DFT results

r2SCAN gives orthorhombic perovskite CrCaO3 a saturation magnetisation μ_0M_s of 0.00 T and an energetic preference for ferromagnetism over the lowest-lying alternative ordering of -25 meV per magnetic atom.

the study of doping limits (r2SCAN, against HSE06's band edges) gives Sc2WO6 (space group P42/mnm) an n-type doping limit below the conduction band minimum of 0.404 eV and a p-type Fermi-level pinning energy above the valence-band maximum of 1.68 eV.

r2SCAN+rVV10 predicts that diamond cubic Sn (111) has a surface energy per unit area of 0.92 J/m². As measured, Sn (I41/amd) has a mean surface energy of 0.68 J/m² (polycrystal).

r2SCAN+rVV10 gives orthorhombic HfGeS3 (space group Pnma) a net magnetization of 0.00 μB/atom.

r2SCAN predicts that hexagonal Pt4LaB (10-11) (space group P6/mmm) has a surface energy per unit area of 1.47 J/m².

derived from HSE06, and from the study of self-trapping (r2SCAN, with the carrier's self-interaction removed), with any spin-orbit correction predicts that orthorhombic Ti3GeO8 (space group C222) has a calculated band gap (including any spin-orbit correction) minus the self-trapped hole level depth of 2.48 eV.

r2SCAN+rVV10 gives orthorhombic C4N6 (space group Cmce) a crystal density of 1.65 g/cm3, a formation energy with respect to competing phases of 712 meV atom⁻¹ and a cohesive energy per atom of 5.28 eV per atom.

rev-vdW-DF2 gives Ta3SeI3Br4 (space group P3m1) a formation energy per atom of -0.73 eV per atom.

r2SCAN gives tetragonal Cu6CeSi2 (space group P4/mmm) a B0 of 124 GPa.

r2SCAN gives CrB-type AlHf (111) (space group Cmcm) a surface energy per unit area of 1.85 J/m².

r2SCAN+U gives interstitial Ca in orthorhombic Ni5La9O19 (space group Fmm2) a change in cell volume induced by one extra calcium atom of 14.9 Å³ and a Ca-induced change in net cell magnetic moment (one atom added) of 0.06 μ_B.

the study of a defect in HSE06 (with r2SCAN's lattice and size correction) predicts that a Mo substitutional on Hf in cotunnite HfO2 has a HSE06 donor ionization energy of 2.74 eV, an EA − E_VBM of the defect (HSE06) of 4.10 eV and a depth of the deepest CTL from the closest band edge (HSE06 hybrid functional) of 2.26 eV.

HSE06 with spin-orbit coupling where it matters, averaged at 300 K, over all directions gives ZnIn2SnP4 (space group I-42m) an avg. mh* at the HSE06 level of 0.53 mₑ.

r2SCAN predicts that Tb2FeSi2 (space group C2/m) has a B0 of 92 GPa.

r2SCAN predicts that rhombohedral Nb4Tl4O13 (space group R3m) has a net magnetization of 0.10 μB/atom.

r2SCAN predicts that CaMn4Al8 (space group I4/mmm) has an atomic volume of 16.0 A^3/atom.

r2SCAN+rVV10 predicts that monoclinic CoGa3N20O56 (001) (space group C2) (no spin) (remark: may be polar) has a surface energy per unit area of 0.35 J/m².

r2SCAN gives orthorhombic GaZr (111) (space group Cmcm) a surface energy per unit area of 1.69 J/m².

r2SCAN+rVV10 gives orthorhombic BiNdLi (112) (space group Pnma) a surface energy per unit area of 0.89 J/m².

derived from HSE06, and from the study of doping limits (r2SCAN+rVV10, against HSE06's band edges) predicts that BaIn2Te4 (space group I422) has an energy span from the hole-doping limit to the electron-doping limit of 1.50 eV.

r2SCAN gives orthorhombic Hf4MgSr23O32 (011) (space group Amm2) a surface energy per unit area of 0.65 J/m².

r2SCAN predicts that the (100) surface of Fe11Ti5O24 (space group P1) has a surface energy per unit area of 1.16 J/m².

r2SCAN gives tetragonal Au8Pd4Ca (space group I4/mmm) a shear modulus μ of 32 GPa and a modulus of elasticity in tension of 89 GPa.

r2SCAN predicts that orthorhombic Hf8Cr8Ag7LiS32 (space group Fmm2) has a net magnetization of 0.00 μB/atom.